First-principles data

| Formula | Symmetry | System | Theory | Result |
|---|---|---|---|---|
| Co2TaP2 | P-3m1 | - | DFT-r2SCAN | near-Fermi-level density of states (DOS, window half-width ≈ 0.4 eV) 0.531 states/eV per atom |
| NbHfTe4 | P-3m1 | aluminum-for-niobium substitution, 1 in 4 | HSE06+D3(BJ) | near-Fermi-level density of states (DOS, window half-width ≈ 0.4 eV) 0.316 states/eV per atom |
| NiGa2Al | P21/m | neutral Al-on-Ni antisite, 24-atom cell | DFT-r2SCAN | near-Fermi-level density of states (DOS, window half-width ≈ 0.4 eV) 0.297 states/eV per atom |
| GaBa3O5 | I4/mcm | neutral gallium monovacancy, 36-atom cell | r²SCAN+rVV10 | near-Fermi-level density of states (DOS, window half-width ≈ 0.4 eV) 0.720 states/eV per atom |
| Hf3MgN4 | Pm-3m | neutral nitrogen monovacancy (next to 6 Hf), 32-atom cell | OFR2 | near-Fermi-level density of states (DOS, window half-width ≈ 0.4 eV) 0.181 states/eV per atom |
| Pt4TiSe8Te2 | P3m1 | neutral tellurium monovacancy (site 1 of 2), 45-atom cell | DFT-r2SCAN | near-Fermi-level density of states (DOS, window half-width ≈ 0.4 eV) 0.309 states/eV per atom; spin polarisation of the electronic states near the Fermi level 7.35 %; total spin magnetic moment of the cell 0.244 μB; largest atomic spin magnetic moment 0.092 μB |
| Nb2TaSiC4 | P3m1 | - | DFT-HSE06 | near-Fermi-level density of states (DOS, window half-width ≈ 0.4 eV) 0.337 states/eV per atom |
| Zn2Au3Ti | P4/mmm | lithium-for-zinc substitution, 1 in 8 | DFT (LDA) | near-Fermi-level density of states (DOS, window half-width ≈ 0.4 eV) 0.594 states/eV per atom; spin polarisation of the electronic states near the Fermi level 3.45 %; total spin magnetic moment of the cell 2.503 μB; largest atomic spin magnetic moment 0.577 μB |